| Crystal | Symmetry | Theory | Result |
|---|---|---|---|
| Mg25SnSe27 | Cm | r2SCAN+rVV10 | density 3.39 g/cm³; energy above competing phases 54 meV/atom; cohesive energy 3.66 eV/atom |
| La4Cu2WO8Se2 | Ccce | r2SCAN | net magnetic moment 0.00 μB/atom |